Calculated properties

| crystal | symmetry | functional | abs. cross section per particle volume (small sphere in water, 400–700 nm) [μm²/μm³] | abs. cross section per particle volume (small sphere in water, 700–1350 nm) [μm²/μm³] |
|---|---|---|---|---|
| Mo3Fe | Cmmm | r2SCAN | 9.6 | 3.5 |
| Sr2Ag4GaSn3 | P-4m2 | r2SCAN | 29 | 4.8 |
| YScSe2 | R-3m | r2SCAN | 47 | 7.3 |
| Ca3Au2Ga | P4/mmm, #123 | r2SCAN | 38 | 3.8 |
| CuGaAl6 | P4/mmm, #123 | r2SCAN | 4.4 | 1.1 |
| Zr2MnFe | P4/mmm, #123 | r2SCAN | 16 | 8.0 |
| YScPd4Al2 | P-6m2, #187 | r2SCAN | 24 | 5.2 |
| Ca3Pd2Sn4 | C2/m, #12 | r2SCAN | 18 | 6.6 |